Formula; Space group; System; Method; Remark; Result
Sr₂TaNbO₆; No. 123; -; HSE06; -; electronic DOS in a window of about ±0.4 eV centered on the Fermi energy 0.192 states/eV per atom
Ni2Ge3O8; C2/m; (110) surface, 14.6 Å film; HSE06; -; "average distance from each atom to its closest neighbor 1.863 angstrom; slab thickness between the outermost nuclei 13.72 angstrom; minimum atomic pair distance r_min 1.711 angstrom"
Fe₂Pt₂Ni₅; -; (100)-oriented slab, around 12 Å in thickness, indices relative to the ordered structure's axes, outermost Ni exchanged for Co; HSE06; -; calculated bandgap 0.00 eV
CsKSe; P4/nmm; -; r²SCAN; -; "C44 5.68 GPa; νH 0.314; speed of sound (longitudinal, polycrystalline) 2.672 km s⁻¹; transverse elastic wave velocity in the polycrystal 1.392 km s⁻¹; Debye temperature from elastic constants 135.5 K"
HfPd₂Cu; No. 59; Nb atom occupying a Hf lattice site, site fraction 1/8; HSEsol; -; electronic DOS in a window of about ±0.4 eV centered on the Fermi energy 0.312 states/eV per atom
Y₆RuIn₂; No. 157; Ge atom occupying an In lattice site, site fraction 1/6; HISS; doubtful: the cells may differ in a second way, such as a distortion that only some of them made, so their differences needn't come from the stated change; electronic DOS in a window of about ±0.4 eV centered on the Fermi energy 0.724 states/eV per atom
Pt₂CuAl; No. 139; -; r²SCAN; -; electronic DOS in a window of about ±0.4 eV centered on the Fermi energy 0.240 states/eV per atom
Ti₃VIn₂; No. 38; -; r²SCAN; doubtful; "νH 0.343; speed of sound (longitudinal, polycrystalline) 4.869 km s⁻¹; transverse elastic wave velocity in the polycrystal 2.380 km s⁻¹; Debye temperature from elastic constants 303.1 K"